crystal; symmetry; case; method; remark; result
MoO3; -; sheet, -1.5% biaxial strain in its plane; PBE+SOC; -; directional harmonic mean hole mass ⟨1/mh*⟩⁻¹ 1.169 m_0
Mo2S3Se; -; two-dimensional structure, uniaxial strain εxx = -1.5%, x ∥ shortest lattice vector; SCAN; doubtful; directional harmonic mean hole mass ⟨1/mh*⟩⁻¹ 0.567 m_0
fluorite ThO2; -; ε_biax = +2% in the (001) plane, all other strains zero; r2SCAN meta-GGA; doubtful; directional harmonic mean hole mass ⟨1/mh*⟩⁻¹ 1.298 m_0
monoclinic Hg2SO4; P2/c; ε_biax = -3% in the (001) plane, all other strains zero; rev-vdW-DF2; -; "directional harmonic mean hole mass ⟨1/mh*⟩⁻¹ 0.494 m_0; strain energy Es 12.16 meV atom⁻¹; average in-plane stress (σxx + σyy)/2 (tensile > 0) -3.553 GPa"